- CsLiTeBr6 [P312]: LAK electron effective mass m* 1.74 mₑ
- Cu2SbTe [P-6m2]: WC calculated energy gap 0.00 eV